DFT results

The Co interstitial paired with Sn on a lattice site (Coᵢ–Sn_Si) in elemental silicon (Si) (charge +1, spin 1, about C2v symmetry, nucleus: Sn with 4 Si at 2.52 to 2.57 Å and 1 Co at 2.85 Å, part of the defect, 2.85 Å from the atom with the most spin) was studied in HSE06 (remark: rough, as it's sensitive to the k-mesh; the isotropic part lacks core polarization), where its smallest-magnitude principal value of the ¹¹⁹Sn hyperfine tensor equals -35.9 MHz, its intermediate-magnitude principal value of the ¹¹⁹Sn hyperfine tensor equals -37.4 MHz and its largest-magnitude ¹¹⁹Sn A-tensor principal component equals -46.6 MHz.